Computed values

## decomposition of surface-bound SiH2N(CH3)2 to surface-bound SiHN(CH3)2 and hydrogen adatom on Mo(110)
harmonic transition-state theory on optB88-vdW//rev-vdW-DF2 results
remark: the same calculation in rev-vdW-DF2 missed its lab check on barriers
base-10 logarithm of the forward reaction rate constant in s⁻¹ at 200 °C: 11.6
base-10 logarithm of the forward reaction rate constant in s⁻¹ at 300 °C: 12.0
base-10 logarithm of the forward reaction rate constant in s⁻¹ at 400 °C: 12.2
common logarithm of the rate constant of the back reaction in s⁻¹ per site, at 300 °C and unit coverages: 7.8

## the reaction cyclo[CH(O)CHCHCHCH]* → (Cp)* + O* on Ru(0001)
harmonic transition-state theory on RPBE//rev-vdW-DF2 results
base-10 logarithm of the forward reaction rate constant in s⁻¹ at 200 °C: 9.1
base-10 logarithm of the forward reaction rate constant in s⁻¹ at 300 °C: 9.8
base-10 logarithm of the forward reaction rate constant in s⁻¹ at 400 °C: 10.3
common logarithm of the rate constant of the back reaction in s⁻¹ per site, at 300 °C and unit coverages: -3.2